Within PBEsol, La₂PdNiBi₂ [P-6m2] is found to have a calculated density of 9.557 g/cm3, an average distance from each atom to its closest neighbor of 2.890 angstrom, a unit-cell parameter a of 4.616 angstrom, a lattice parameter c of 8.105 angstrom and an average nearest-neighbor distance at the 3-coordinate Bi site of 2.665 angstrom.
Within r2SCAN, Si [Pm-3m] is found to have a calculated density of 2.884 g/cm3, an average distance from each atom to its closest neighbor of 2.529 angstrom, a unit-cell parameter a of 2.529 angstrom and an average nearest-neighbor distance at the 6-coordinate Si site of 2.529 angstrom. In experiments on Si (diamond type, Fd-3m), the density is 2.33 g/cm³.